Simulation summary

monoclinic calcium carbide-III
functional: DD-PBE0
theoretical direct band gap: 4.918 eV

Ge2 In1 [#139]
functional: HSE
remark: doubtful: it relaxed to a cell whose proportions differ from the given one's by over 8%
formation enthalpy: 0.3 eV per atom